* CrMo3 [#123], niobium at the molybdenum position (14-fold site), sublattice concentration 1/24: DFT (PBEsol) D(E) averaged from about 0.4 eV below to about 0.4 eV above EF 0.717 states/eV per atom